Calculations on the elementary step *Si3H8 + *F → *SiH3SiH2SiH2 + *HF on the Si-terminated (011) surface of IrSi (b < a < c setting) with harmonic transition-state theory on RPBE//rev-vdW-DF2 (remark: an adsorbate has partly split) yield a log10 of the backward rate constant in s⁻¹ (300 °C, per site at unit coverages) of -2.7.

With harmonic transition-state theory on optB88-vdW//rev-vdW-DF2, we obtain for the dissociation of adsorbed NbI into adsorbed Nb and I on Si-terminated NbSi2(10-12) (remark: the same calculation in rev-vdW-DF2 missed its lab check on barriers; the surface itself rearranges) a log10 of the backward rate constant in s⁻¹ (300 °C, per site at unit coverages) of 11.2.